First-principles data

Calculations on a two-dimensional crystal of GaS with PBEsol+D3 yield a hole mass (harmonic mean over directions) of 3.300 m_e and a mean in-plane Young's modulus of the sheet of 83.13 N/m.